Simulation summary

Li2CdBr4 in P-42m, tetragonal / PBEsol+U+D3(BJ)-ATM (remark: without LO-TO splitting) / highest zone-center phonon frequency: 363 cm-1
Mg2AuGaSe4 in I-42m, at 2 GPa / r²SCAN (remark: without LO-TO splitting) / highest zone-center phonon frequency: 301 cm-1
HfPt2Se6 in R-3, rhombohedral, lattice fixed to that of HfPt2S6 / rVV10 (remark: without LO-TO splitting) / highest zone-center phonon frequency: 231 cm-1
Al2In2PAsSb2 in Fmm2, orthorhombic, +1% axial strain in the [100] direction / HSEsol (remark: without LO-TO splitting) / highest zone-center phonon frequency: 369 cm-1
V2CN in P-6m2 / PET-OMat-S (machine-learned potential) (remark: without LO-TO splitting) / highest zone-center phonon frequency: 692 cm-1
AtCl3 in Cmc2_1, orthorhombic, [100]–[001] shear strain: +3.6% / rVV10 (remark: doubtful: it relaxed to a cell whose proportions differ from the given one's by over 8%; without LO-TO splitting) / highest zone-center phonon frequency: 292 cm-1
InAl5Sb6 in P3m1 / r²SCAN (remark: without LO-TO splitting) / highest zone-center phonon frequency: 329 cm-1
InMnGaF6 in P312, trigonal, biaxially strained by -3% in the (0001) plane / HSE06 (remark: without LO-TO splitting) / highest zone-center phonon frequency: 517 cm-1
GeSn3S7Se in P3m1 / rVV10 (remark: without LO-TO splitting) / highest zone-center phonon frequency: 335 cm-1
RbK2ReO4 in I-4, tetragonal, +1.6% biaxial strain parallel to (001), zero out-of-plane strain / LC-ωPBE (remark: without LO-TO splitting) / highest zone-center phonon frequency: 901 cm-1
BaAu2SiTe4 in I222, orthorhombic / MACE-MPA-0 (machine-learned potential) (remark: without LO-TO splitting) / highest zone-center phonon frequency: 300 cm-1
La2PtSe in P4/mmm, tetragonal / MACE-MPA-0 (machine-learned potential) (remark: without LO-TO splitting) / highest zone-center phonon frequency: 133 cm-1
Sn7STe6 in R-3m / PBEsol (remark: without LO-TO splitting) / highest zone-center phonon frequency: 184 cm-1
LaSc2Br3At6 in Cm, monoclinic / PET-MAD-S 1.6+D3(BJ) (machine-learned potential) (remark: without LO-TO splitting) / highest zone-center phonon frequency: 233 cm-1
paramontroseite vanadium dioxide in Pnma, orthorhombic, biaxially strained by +2% in the (001) plane / MACE-MPA-0 (machine-learned potential) (remark: doubtful: it relaxed to a cell whose proportions differ from the given one's by over 8%; without LO-TO splitting) / highest zone-center phonon frequency: 686 cm-1; vs measured: unstrained VO2 (low-temperature phase, P21/c): highest zone-centre phonon 710 cm⁻¹ (infrared-active, E perpendicular to a_m, infrared spectroscopy)
BaAu2SnTe4 in I222, orthorhombic / rev-vdW-DF2 (remark: without LO-TO splitting) / highest zone-center phonon frequency: 176 cm-1
HfZr2Pt3Ga3 in Amm2, orthorhombic / PBEsol (remark: without LO-TO splitting) / highest zone-center phonon frequency: 222 cm-1
ω-zirconium in P6/mmm, hexagonal / PET-OMat-S (machine-learned potential) (remark: without LO-TO splitting) / highest zone-center phonon frequency: 141 cm-1
NbAlC in P4/nmm, tetragonal / PET-MAD-S 1.6 (machine-learned potential) (remark: without LO-TO splitting) / highest zone-center phonon frequency: 733 cm-1
TiNb2CN2 in Amm2 / PET-OMat-S (machine-learned potential) (remark: without LO-TO splitting) / highest zone-center phonon frequency: 585 cm-1
Sr4SbBiO in I4mm, tetragonal / r²SCAN (remark: without LO-TO splitting) / highest zone-center phonon frequency: 283 cm-1
Lu3CuO6 in P-1, triclinic, ε = +3% along [100], all other strain components zero / PBEsol (remark: without LO-TO splitting) / highest zone-center phonon frequency: 615 cm-1
TiIr7 in Fm-3m, cubic, biaxially strained by -2% in the (001) plane / PBEsol (remark: without LO-TO splitting) / highest zone-center phonon frequency: 234 cm-1
Hf3Ti2In in Cmmm, orthorhombic, P = 1.5 GPa / r²SCAN (remark: without LO-TO splitting) / highest zone-center phonon frequency: 234 cm-1